Computed values

formula  symmetry  case  method  result
rock-salt SrO  Fm3̄m, cubic  -  HSE06 (on a learned potential's structures, which DFT didn't relax again where its forces were small, with any size correction from that potential's own relaxations, and in HSE06's lattice)  migration barrier for interstitial Cu along the easiest path, by HSE06 0.184 eV
triclinic MgZnNiMnTi₄O₁₂  P1, triclinic  -  r²SCAN+U  bulk modulus 186 GPa
C3AsN3F8  C2/c  (11-2) surface  r²SCAN+rVV10  surface energy 0.11 J/m²
orthorhombic Tl₃TaSe₂S₂  Fmm2, orthorhombic  -  r2SCAN meta-GGA  shear modulus 8 GPa; Young's modulus 21 GPa